Crystal & Space group & Method & Remark & ΔEf [eV atom⁻¹] \\
\hline
tetragonal GeSc2Te4 & No. 119 & DFT-r2SCAN & doubtful: it includes the strain energy of another functional's geometry & -0.93 \\